Calculated properties

one-shot HSE06 on r²SCAN+rVV10 orbitals and geometries run on vacuum-separated Hf0.5Zr0.5O2 (101) slab containing 5 cation planes and constructed from the tetragonal structure (space group P42/nmc), Miller indices referred to a 3.6 × 3.6 × 5.2 Å cell, alternating Hf and Zr planes, 2 H2O adsorbed per 45 Å² cell on each surface (remark: the same calculation in r2SCAN+rVV10 missed its lab check; it may have no barrier to the lower form; only metastable) finished: surface energy (mean of both faces, relative to the crystal and free H2O at 0 K) = 0.29 J/m², energy change from the bare film (per H2O taken up, negative if favorable) = -1.252 eV
HSE06 on r²SCAN+rVV10 geometries run on a free-standing (011) film of 6 cation layers cut from polar orthorhombic (Pca21) HfO2, polar axis c, with 1 × (F⁻ added on the positive face and O replaced by F on the negative face) per 37 Å² cell (remark: not checked against measurements) finished: surface energy (mean of both faces, relative to the crystal and free HF and H2O at 0 K) = 0.91 J/m², energy relative to the bulk monoclinic (P21/c) phase and free HF and H2O at 0 K = 424.1 meV per cation, energy of the crystal that it was cut from relative to the bulk monoclinic (P21/c) phase = 72.4 meV per cation, energy change from the bare film (per pair of charges put on the faces, taking up HF and giving off H2O, negative if favorable) = -4.102 eV, vacuum level at the polarization's positive face minus that at its negative face = 2.10 eV, change in ionisation energy from the bare film (from the bulk band edge, mean of both faces) = 1.08 eV
one-shot HSE06 on r²SCAN+rVV10 orbitals and geometries run on Pbcn ZrO2 (011) slab in vacuum (8 cation layers), Miller indices referred to a 5.0 × 5.6 × 5.2 Å cell, 2 H2O adsorbed per 38 Å² surface cell on each side (remark: the same calculation in r2SCAN+rVV10 missed its lab check; the Pbcn crystal isn't quite a minimum; it may have no barrier to the lower form; only metastable) finished: surface energy (mean of both faces, relative to the crystal and free H2O at 0 K) = 0.36 J/m²